Q: What does HSE06 give for InGaAl2N4 in C2/m (pressure: 12 GPa)?
A: The longest N–X distance (X = first-shell neighbor) is 2.201 Å and the ΔV/V is -4.417 %.